Calculated properties

## wurtzite AlN with 33.3% Sc on the cation sublattice, the Sc atoms occupying only every other basal plane, no applied stress or strain, modeled with an Al₃₂Sc₁₆N₄₈ cell
r²SCAN+rVV10 results
average Born effective charge of Sc perpendicular to the c axis: 3.11 e
Z*_33(Sc), mean, with axis 3 along c: 3.09 e
average Born effective charge of Al perpendicular to the c axis: 2.62 e
Z*_33(Al), mean, with axis 3 along c: 2.75 e
average Born effective charge of N perpendicular to the c axis: -2.78 e
Z*_33(N), mean, with axis 3 along c: -2.86 e

## monoclinic ZrO₂, space group P21/c, doped with scandium (6.25% of cation sites) and containing 1.56% compensating oxygen vacancies, on a (001) polar-phase template at +3% epitaxial strain, in its own energetically favored orientation, one Zr₃₀Sc₂O₆₃ quasirandom configuration
r²SCAN+rVV10 results
average Z*_Born(Sc): 3.90 e
average Z*_Born(Zr): 5.26 e
average Z*_Born(O): -2.63 e

## vacancy-compensated Sc-doped Pca2₁ Hf₀.₅Zr₀.₅O₂, Sc on 6.25% of cation sites and vacancies on 1.56% of O sites, (111) film, ε_xx = ε_yy = -1%, single SQS cell (Hf₁₅Zr₁₅Sc₂O₆₃)
r²SCAN+rVV10 results
average Z*_Born(Sc): 3.93 e
average Z*_Born(Hf): 5.21 e
average Z*_Born(Zr): 5.31 e
average Z*_Born(O): -2.63 e

## tetragonal (P42/nmc) HfO2 with Sc on 6.25% of the cation sites and W on 3.12% of the cation sites, stress-free, one quasi-random Hf29Sc2WO64 cell
r²SCAN+rVV10 results
average Z*_Born(Sc): 4.03 e
average Z*_Born(Hf): 5.29 e
average Z*_Born(W): 6.22 e
average Z*_Born(O): -2.62 e

## vacancy-compensated Sc-doped Pca2₁ HfO₂, Sc on 6.25% of cation sites and vacancies on 1.56% of O sites, (111) film, ε_xx = ε_yy = -2%, single SQS cell (Hf₃₀Sc₂O₆₃)
r²SCAN+rVV10 results
average Z*_Born(Sc): 3.91 e
average Z*_Born(Hf): 5.18 e
average Z*_Born(O): -2.59 e

## (Sc, Nb)-codoped t-HfO₂ (P42/nmc) with dopants on 3.12% and 3.12% of cation sites, respectively, unstressed, disorder represented by a single Hf₃₀ScNbO₆₄ quasirandom cell
r²SCAN+rVV10 results
average Z*_Born(Sc): 4.04 e
average Z*_Born(Hf): 5.29 e
average Z*_Born(Nb): 6.03 e
average Z*_Born(O): -2.64 e